Computed values

Task: estimate the PBEsol result for Cd2As2O7 (space group P-1) (on the lattice of Mg2As2O7).
Answer: strong-absorption onset (α = 10 μm⁻¹) 3.737 eV, reflectance at 589 nm 14.38 %, n at 589 nm 2.220, imaginary refractive index (589 nm) 0.059, n at 193 nm 2.121 and imaginary refractive index (193 nm) 0.649

Task: estimate the r2SCAN0 result for HfZr3S6Se2 (space group P3m1).
Answer: strong-absorption onset (α = 10 μm⁻¹) 3.013 eV, reflectance at 589 nm 24.11 %, n at 589 nm 2.930, imaginary refractive index (589 nm) 0.000, n at 193 nm 2.775 and imaginary refractive index (193 nm) 1.305

Task: estimate the DD-RSH-CAM result for Cs4Cu2PBi (space group Amm2).
Answer: strong-absorption onset (α = 10 μm⁻¹) 2.258 eV, reflectance at 589 nm 28.14 %, n at 589 nm 3.252, imaginary refractive index (589 nm) 0.147, n at 193 nm 1.145 and imaginary refractive index (193 nm) 1.349

Q: What does evGW0@r2SCAN give for W3MoO12 (space group I4mm, #107) (ε_[100] = +2.4%, uniaxial)?
A: The strong-absorption onset (α = 10 μm⁻¹) is 2.300 eV, the reflectance at 589 nm is 25.85 %, the n at 589 nm is 3.054, the n at 193 nm is 1.206 and the imaginary refractive index (193 nm) is 1.246.

Q: What does r2SCAN give for Ga2Al4P5As (space group P3m1, #156) (-1.5% equibiaxial strain in (0001))?
A: The strong-absorption onset (α = 10 μm⁻¹) is 3.328 eV, the reflectance at 589 nm is 27.04 %, the n at 589 nm is 3.167, the imaginary refractive index (589 nm) is 0.000, the n at 193 nm is 1.692 and the imaginary refractive index (193 nm) is 3.027.

Q: What does evGW0@r2SCAN give for SnAsS3 (space group C2/m)?
A: The strong-absorption onset (α = 10 μm⁻¹) is 2.567 eV, the reflectance at 589 nm is 30.57 %, the n at 589 nm is 3.473 and the imaginary refractive index (193 nm) is 2.008.

Q: What does PBEsol give for Sc2AlNbO7 (space group Cm, #8)?
A: The strong-absorption onset (α = 10 μm⁻¹) is 4.418 eV, the reflectance at 589 nm is 13.38 %, the n at 589 nm is 2.153, the imaginary refractive index (589 nm) is 0.000, the n at 193 nm is 2.322 and the imaginary refractive index (193 nm) is 1.118.

Q: What does evGW0@r2SCAN give for NiAs-type BaO (space group P63/mmc) (-2.4% biaxial strain in the (11-20) plane)?
A: The strong-absorption onset (α = 10 μm⁻¹) is 5.060 eV, the reflectance at 589 nm is 11.67 %, the n at 589 nm is 2.038, the imaginary refractive index (589 nm) is 0.000, the n at 193 nm is 2.477 and the imaginary refractive index (193 nm) is 0.893.
As measured, unstrained BaO (rock-salt, Fm-3m) has a refractive index of 1.98 (at 589 nm).

Task: estimate the HSEsol result for Sb4Se2S3 (space group C2/c).
Answer: strong-absorption onset (α = 10 μm⁻¹) 1.792 eV, reflectance at 589 nm 36.22 %, n at 589 nm 3.892, n at 193 nm 1.613 and imaginary refractive index (193 nm) 2.008

Task: estimate the TASK result for lutetia (space group Cmcm, #63).
Answer: strong-absorption onset (α = 10 μm⁻¹) 5.310 eV, reflectance at 589 nm 10.73 %, n at 589 nm 1.974, imaginary refractive index (589 nm) 0.000, n at 193 nm 2.354 and imaginary refractive index (193 nm) 0.244
In the lab, Lu2O3 (Ia-3) shows a refractive index of 1.9349 (at 589 nm).

Q: What does HSEsol give for TiSn2S2Se4 (space group P3m1, #156) (pressurized to 3 GPa)?
A: The strong-absorption onset (α = 10 μm⁻¹) is 1.679 eV, the reflectance at 589 nm is 35.02 %, the n at 589 nm is 3.682, the imaginary refractive index (589 nm) is 0.862, the n at 193 nm is 2.310 and the imaginary refractive index (193 nm) is 2.092.

Task: estimate the HSE06 result for Ag2HfBr5I (space group I4mm, #107).
Answer: strong-absorption onset (α = 10 μm⁻¹) 3.747 eV, reflectance at 589 nm 11.83 %, n at 589 nm 2.049, imaginary refractive index (589 nm) 0.000, n at 193 nm 2.135 and imaginary refractive index (193 nm) 0.346